With PBE, we obtain for L12 PbPt₃ (Pm3̄m) a density of 18.68 g/cm3, an energy relative to competing phases of 40 meV/atom, a cohesion energy of 4.96 eV atom⁻¹ and a D(E_F) of 0.32 per eV per atom.

Calculations on Al₃C₃La (R3m) with r2SCAN yield a density of 4.48 g/cm3 and a cohesion energy of 5.61 eV atom⁻¹.

Calculations on Al₆BaSr (Pmm2) with r2SCAN yield a density of 3.20 g/cm3, an energy relative to competing phases of 24 meV/atom, a cohesion energy of 3.44 eV atom⁻¹ and a D(E_F) of 0.39 per eV per atom.

Calculations on TlOF (Pmmn) with r²SCAN+rVV10 yield a density of 9.59 g/cm3, a cohesion energy of 3.40 eV atom⁻¹ and a D(E_F) of 0.023 per eV per atom. As measured, TlOF (cubic, I213) has a density of 9.9 g/cm³.